First-principles data

Within r2SCAN+rVV10, amorphous SiYAlOx (Si:Y:Al = 47:31:22) (remark: a learned potential made the glass) is found to have a mean Z*_Al of 2.77 e, a mean Z*_O of -1.88 e, a mean Z*_Si of 3.22 e and a mean Z*_Y of 3.65 e.

Within r2SCAN+rVV10, amorphous Zr87Sc13 oxynitride with 49% N (remark: a learned potential made the glass) is found to have a mean Z*_N of -3.46 e, a mean Z*_O of -2.79 e, a mean Z*_Sc of 3.76 e and a mean Z*_Zr of 5.02 e.

amorphous Hf51Zr25Al14Ti10 oxide was studied in r2SCAN+rVV10 (remark: a learned potential made the glass), where its mean Z*_Al equals 3.05 e, its mean Z*_Hf equals 5.03 e, its mean Z*_O equals -2.47 e, its mean Z*_Ti equals 4.74 e and its mean Z*_Zr equals 5.11 e.

Within r2SCAN+rVV10, amorphous aluminum yttrium oxide (Al0.62Y0.38O1.5) (remark: a learned potential made the glass) is found to have a mean Z*_Al of 2.74 e, a mean Z*_O of -2.06 e and a mean Z*_Y of 3.63 e.

Within r2SCAN+rVV10, amorphous Si63C23H14 at 2.222 g/cm³ (remark: a learned potential made the glass) is found to have a mean Z*_C of -2.94 e, a mean Z*_H of -0.63 e and a mean Z*_Si of 1.20 e.

amorphous germanium titanium oxide (Ge0.61Ti0.39O2) was studied in r2SCAN+rVV10 (remark: a learned potential made the glass), where its mean Z*_Ge equals 3.70 e, its mean Z*_O equals -1.98 e and its mean Z*_Ti equals 4.45 e.

Within r2SCAN+rVV10, amorphous La80Ti20 oxide (remark: a learned potential made the glass) is found to have a mean Z*_La of 4.13 e, a mean Z*_O of -2.59 e and a mean Z*_Ti of 4.18 e.

amorphous AlTiOx (Al:Ti = 51:49) was studied in r2SCAN+rVV10 (remark: a learned potential made the glass), where its mean Z*_Al equals 3.11 e, its mean Z*_O equals -2.24 e and its mean Z*_Ti equals 4.69 e.